Computed values

## NbRu$_2$Ni (P4/mmm), Nb-site Hf (Hf$_{Nb}$), 1-in-8 replacement
DFT (PBEsol) results
density of states within about 0.4 eV of the Fermi level: 0.856 states/eV per atom

## Mo$_4$Fe$_3$ (Cmmm)
DFT (r2SCAN) results
remark: doubtful
density of states within about 0.4 eV of the Fermi level: 0.921 states/eV per atom
spin polarisation near the Fermi level: -2.23 %
largest spin moment on one atom: 2.642 μB

## Ir$_4$Cu$_3$Pd (C222)
DFT (r2SCAN) results
density of states within about 0.4 eV of the Fermi level: 0.864 states/eV per atom
shear modulus (Hill average): 101.7 GPa
Young's modulus (Hill average): 270.8 GPa
energy of mixing from IrCu and IrPd in the I41/amd structure: -12.07 meV/atom
Poisson's ratio (Hill average): 0.331
longitudinal speed of sound in a polycrystal: 4.936 km/s

## HfPdZn4 (P4/mmm), neutral Zn vacancy (13-fold site), 24-atom cell
DFT (PBEsol) results
density of states within about 0.4 eV of the Fermi level: 0.504 states/eV per atom

## Ti3IrO (I4/mcm), neutral O vacancy, 30-atom cell
DFT (r2SCAN) results
density of states within about 0.4 eV of the Fermi level: 0.747 states/eV per atom

## Ca$_2$CuO$_3$ (Immm), Cu-site Zr (Zr$_{Cu}$), 11.1% Zr doping
DFT (LDA) results
density of states within about 0.4 eV of the Fermi level: 0.201 states/eV per atom

## ordered W$_{0.1875}$Mo$_{0.8125}$ (Amm2), neutral Mo antisite on the W site (Mo$_{W}$) (next to 7 Mo and 1 W), supercell of 32 atoms
DFT (r2SCAN) results
density of states within about 0.4 eV of the Fermi level: 0.601 states/eV per atom

## Hf2Ti3Si4 (P21/c), Al substituting for Si (next to 3 Hf, 1 Si and 5 Ti), 12.5% Al
HLE17 results
density of states within about 0.4 eV of the Fermi level: 0.726 states/eV per atom

## Sn$_2$Pt$_3$S$_3$Se$_7$ (P3m1), Sn-site In (In$_{Sn}$) (next to 6 Se), 1-in-6 replacement
rVV10 results
density of states within about 0.4 eV of the Fermi level: 0.215 states/eV per atom

## NaCl-type NpAs, As-site Ge (Ge$_{As}$), 1-in-16 replacement
DFT (r2SCAN) results
density of states within about 0.4 eV of the Fermi level: 0.760 states/eV per atom
spin polarisation near the Fermi level: 83.55 %
net spin moment of the cell: 62.17 μB
largest spin moment on one atom: 3.666 μB

## L13 Pt$_3$Cu, neutral Cu monovacancy (V$_{Cu}$), supercell of 32 atoms
DFT (r2SCAN) results
density of states within about 0.4 eV of the Fermi level: 0.917 states/eV per atom

## Zr$_2$Si (P31m)
BLYP results
density of states within about 0.4 eV of the Fermi level: 0.868 states/eV per atom

## FeIr$_5$ (P4/mmm), Fe-site Ni (Ni$_{Fe}$), 1-in-8 replacement
DFT (PBEsol) results
density of states within about 0.4 eV of the Fermi level: 0.987 states/eV per atom
spin polarisation near the Fermi level: 0.62 %
net spin moment of the cell: 3.142 μB
largest spin moment on one atom: 2.256 μB

## PdGa$_4$Al (I4/mcm)
hybrid DFT (HSE06) results
remark: doubtful
density of states within about 0.4 eV of the Fermi level: 0.210 states/eV per atom

## Ba$_4$PdCuZn$_2$ (P$\bar{6}$m2), Zn-site Mg (Mg$_{Zn}$) (next to 3 Pd), 1-in-8 replacement
DFT (PBEsol) results
density of states within about 0.4 eV of the Fermi level: 0.850 states/eV per atom

## PdAl$_2$ (Fm$\bar{3}$m), Al-site Mo (Mo$_{Al}$), 1-in-32 replacement
DFT (r2SCAN) results
density of states within about 0.4 eV of the Fermi level: 0.384 states/eV per atom